Crystal  Case  Functional  Remark  Result
short-circuited NbN(111)/ZnO(0001)/NbN(111) capacitor with a wurtzite film and Nb-terminated electrodes  8 cation planes thick, rock-salt NbN strained to fit the film, single domain, at the interface that the polarization points away from  r²SCAN+rVV10  not checked against measurements; an interface reacted  O(film)–Nb(electrode) contacts per unit interface area 11.1 per nm²; shortest contact distance between film O and electrode Nb atoms 2.10 Å; mean contact distance between the film's oxygen and the electrode's niobium atoms 2.10 Å; Zn(film)–Nb(electrode) contacts per unit interface area 33.3 per nm²; shortest contact distance between film Zn and electrode Nb atoms 3.33 Å; mean contact distance between the film's zinc and the electrode's niobium atoms 3.33 Å
a shorted capacitor of wurtzite Zn0.67Mg0.33O (0001) between N-ended NbN(111) electrodes  8 cation planes thick, ordered alloy with zigzag chains of the rarer cation, rock-salt NbN strained to fit the film, abrupt single-domain model, at the interface that the polarization points away from  r²SCAN+rVV10  not checked against measurements; an electrode reconstructed  O(film)–Nb(electrode) contacts per unit interface area 11.0 per nm²; shortest contact distance between film O and electrode Nb atoms 2.10 Å; mean contact distance between the film's oxygen and the electrode's niobium atoms 2.26 Å; Zn(film)–Nb(electrode) contacts per unit interface area 7.3 per nm²; shortest contact distance between film Zn and electrode Nb atoms 2.90 Å; mean contact distance between the film's zinc and the electrode's niobium atoms 2.95 Å
shorted metal-ferroelectric-metal structure of Pca2_1 Hf0.5Zr0.5O2(001) with N-terminated NbN(111) as top and bottom electrodes  8 cation planes thick, ordered alloy, rock-salt NbN strained to fit the film, abrupt single-domain model, polarization counted from cubic fluorite, at the interface that the polarization points away from  r²SCAN+rVV10  not checked against measurements; an electrode reconstructed; the film reconstructed here  O(film)–Nb(electrode) contacts per unit interface area 7.6 per nm²; shortest contact distance between film O and electrode Nb atoms 1.99 Å; mean contact distance between the film's oxygen and the electrode's niobium atoms 2.10 Å; Zr(film)–Nb(electrode) contacts per unit interface area 6.3 per nm²; shortest contact distance between film Zr and electrode Nb atoms 3.18 Å; mean contact distance between the film's zirconium and the electrode's niobium atoms 3.65 Å
orthorhombic (Pca2_1) Hf0.5Zr0.5O2(001) ferroelectric capacitor with Nb(110) electrodes at zero bias  8 cation planes thick, ordered alloy, bcc Nb strained to fit the film, abrupt single-domain model, polarization counted from cubic fluorite, at the interface that the polarization points away from  r²SCAN+rVV10  not checked against measurements  O(film)–Nb(electrode) contacts per unit interface area 22.7 per nm²; shortest contact distance between film O and electrode Nb atoms 2.11 Å; mean contact distance between the film's oxygen and the electrode's niobium atoms 2.24 Å; Zr(film)–Nb(electrode) contacts per unit interface area 15.1 per nm²; shortest contact distance between film Zr and electrode Nb atoms 2.90 Å; mean contact distance between the film's zirconium and the electrode's niobium atoms 3.57 Å